formula; case; method; remark; result
pristine Ru(0001); "reaction Ru(tmm)(CO)3 → Ru(tmm)(CO)2* + CO* (Ru(tmm)(CO)3 = tricarbonyl(trimethylenemethane)ruthenium) at a full inhibitor layer of 1-octanethiol (bound by OctSH → C8H17S* + ½ H2; 5.7 per nm²), less one molecule per cell,, 1.57 nm² cell"; r2SCAN+rVV10; "the inhibitors move aside, over an unknown barrier; the reference layer relaxed to a lower form"; "min of the two reacting Ru-C distances at the TS 2.67 Å; TS Ru···C distance, longer reacting contact 3.20 Å; Ru–Ru distance at the reaction center in the transition-state structure 2.71 Å"
bare WC(0001), ending in W; "reaction Ru(tmm)(CO)3 → Ru(tmm)(CO)2* + CO* (Ru(tmm)(CO)3 = tricarbonyl(trimethylenemethane)ruthenium) at a full inhibitor layer of (dimethylamino)trimethylsilane (bound by SiMe3(NMe2) → SiC4H12N* + CH3*; 1.1 per nm²), 0.88 nm² cell"; r2SCAN+rVV10; -; "reacting Ru-C distance at the transition state 2.63 Å; reacting Ru-W distance at the transition state 2.72 Å; reacting C-W distance at the transition state 2.01 Å"
unpassivated (010)-oriented NiSi (Pnma axes, with b the smallest lattice constant); "reaction Ru(tmm)(CO)3 → Ru(tmm)(CO)2* + CO* (Ru(tmm)(CO)3 = tricarbonyl(trimethylenemethane)ruthenium) at a full inhibitor layer of butanethiol (bound by BuSH → C4H9S* + H*; 4.4 per nm²), less one molecule per cell,, 1.13 nm² cell"; r2SCAN+rVV10; "the reference layer relaxed to a lower form; the slab has a lower form"; "reacting Ru-C distance at the transition state 2.70 Å; reacting Ru-Si distance at the transition state 4.04 Å; reacting C-Si distance at the transition state 2.03 Å"
bare TiN(100); "reaction Ru(tmm)(CO)3 → Ru(tmm)(CO)2* + CO* (Ru(tmm)(CO)3 = tricarbonyl(trimethylenemethane)ruthenium) at a full inhibitor layer of diethyl sulfide (bound by Et2S → C2H5S* + C2H5*; 2.2 per nm²), 1.78 nm² cell"; r2SCAN+rVV10; "an unconfirmed saddle; other bonds change too"; "reacting Ru-C distance at the transition state 2.36 Å; reacting C-Ti distance at the transition state 2.71 Å"